1. wurtzite gallium nitride (No. 186), Cd(Ga), charge 0, spin 1/2, about Cs symmetry, nucleus: Ga with 4 N at 1.93 to 1.94 Å, 1.94 Å from the atom with the most spin, mean of 2 alike: DFT-HSE06 (remark: the isotropic part lacks core polarization) smallest-magnitude principal value of the ⁶⁹Ga hyperfine tensor -91.3 MHz, ⁶⁹Ga principal hyperfine coupling constant (second largest in magnitude) -95.6 MHz, ⁶⁹Ga A-tensor eigenvalue of largest magnitude -96.1 MHz